DFT results

compound & system & functional & remark & adsorption energy of both molecules together, before reaction, negative if bound [eV] & ΔE$_{rxn}$ from the separated reactants to the separated products [eV] & energy of the separated products relative to the separated reactants, at the best site found [eV] & energy of the adsorbed products relative to the separated reactants, before desorption [eV] & desorption energy E$_{des}$ of both volatile products [eV] \\
\hline
hydroxylated (101) surface of α-cristobalite SiO$_2$, 4.9 OH nm⁻², all single silanols & reaction O-WF5* + H2O + H2O → O-WF4(OH)* + HF + H2O (co-reactant's ligand exchange; following O-H* + WF6 → O-WF5* + HF; the grafted W is bonded to one O of the surface), periodic surface cell, 1.63 nm² & HSE06-D3(BJ)//r²SCAN+rVV10 & not checked against measurements & -1.38 & 0.01 & -0.10 & -1.35 & 1.36 \\